At the MS-B86bl level, the SnGe3 (100) surface (#10) (20.5 Å slab, dangling bonds saturated with H) (remark: doubtful: it includes the strain energy of another functional's geometry) shows a surface energy referenced to the bulk and molecular H2 of 0.246 J/m^2.
According to PET-MAD-S 1.6+D3(BJ) (machine-learned potential), the germanium (101) surface (#136) (9.7 Å slab, dangling bonds saturated with H) has a surface energy referenced to the bulk and molecular H2 of 0.370 J/m^2.
At the r²SCAN+D3(BJ)-ATM level, the SnGe (001) surface (#4) (15.1 Å slab, dangling bonds saturated with H) shows a surface energy referenced to the bulk and molecular H2 of 0.747 J/m^2.
At the SevenNet-0+D3(BJ) (machine-learned potential) level, the (010) surface of Sn2GeSi (P21/m) (4.3 Å film, hydrogen-capped) shows a surface energy referenced to the bulk and molecular H2 of 0.314 J/m^2.
At the PET-MAD-S 1.6 (machine-learned potential) level, the hexagonal diamond silicon (10-11) surface (#194) (13.2 Å slab, dangling bonds saturated with H) shows a surface energy referenced to the bulk and molecular H2 of 0.388 J/m^2.
According to r²SCAN+rVV10, the SnGe2 (110) surface (#74) (4.0 Å slab, dangling bonds saturated with H) (remark: doubtful: it includes the strain energy of another functional's geometry) has a surface energy referenced to the bulk and molecular H2 of 0.471 J/m^2.
According to MS0, the (010) surface of GeSi5 (Pmn21) (11.6 Å film, hydrogen-capped) (remark: doubtful: it includes the strain energy of another functional's geometry) has a surface energy referenced to the bulk and molecular H2 of 0.010 J/m^2.
At the mBEEF level, the SiSn (110) surface (#58) (9.8 Å slab, dangling bonds saturated with H) (remark: doubtful: it includes the strain energy of another functional's geometry) shows a surface energy referenced to the bulk and molecular H2 of 0.398 J/m^2.